First-principles data

Crystal  System  Method  Remark  Result
carbon interstitial in an molybdenum(110)/amorphous Al2O3/molybdenum(110) stack  interface #1, 1.3 Å from the electrode's outermost atomic layer, 8.9×10¹³/cm²  HSE06  one site in one model  number of Bader electrons that the electrode gains from the defect -1.02; Bader charge of the C atom -2.01 e
interstitial O in a stack of orthorhombic Hf0.5Zr0.5O2 between TiN(111) electrodes  1.2 Å from the electrode's outer plane at interface 2, 6.3×10¹³ per cm²  HSE06  one site in one model; run without spin  number of Bader electrons that the electrode gains from the defect -0.83; Bader charge of the O atom -1.42 e
interstitial O in a TaN(001)/m-HfO2(001)/TaN(001) stack  interface #1, 1.9 Å from the electrode's outermost atomic layer, 7.5×10¹³/cm²  HSE06  one site in one model; the defect moves or rebonds away from this site  number of Bader electrons that the electrode gains from the defect 0.00; Bader charge of the O atom -1.33 e
interstitial H in a stack of monoclinic HfO2(010) between W(110) electrodes with 5.6 more O per nm²  interface #1, 1.3 Å from the electrode's outermost atomic layer, 9.4×10¹³/cm²  PBEsol  one site in one model  number of Bader electrons that the electrode gains from the defect -0.43; Bader charge of the H atom -0.46 e
substitutional C at the O site in an amorphous HfO2 stack between TiN(001) electrodes with 5.2 extra O/nm²  N = 8.6×10¹³ cm⁻², a-HfO2 site coordinated to 4 Hf, 8.1 Å from the electrode's outermost plane at interface 1  HSE06  one site in one model; the defect moves or rebonds away from this site; includes another atom's leaving its site  number of Bader electrons that the electrode gains from the defect 1.53; length of the C atom's shortest bond, to O 1.3 Å; Bader charge of the C atom 1.23 e
Cl on O's site in a stack of amorphous HfO2 between Ti3AlC(001) electrodes  1.9 Å from the outermost atomic plane of the electrode at interface 1, coordinated by 1 Al and 2 Hf, 7.2×10¹³ cm⁻²  PBEsol  one site in one model  number of Bader electrons that the electrode gains from the defect 0.21; Bader charge of the Cl atom -0.88 e
N on O's site in a stack of monoclinic ZrO2(010) between TiN(001) electrodes  3.4 Å from the electrode's outer plane at interface 1, in the monoclinic ZrO2, at a site bonded to 1 Ti + 2 Zr, 9.2×10¹³ per cm²  r2SCAN  one site in one model; the defect moves or rebonds away from this site  number of Bader electrons that the electrode gains from the defect -0.33; length of the N atom's shortest bond, to Zr 2 Å; Bader charge of the N atom -1.67 e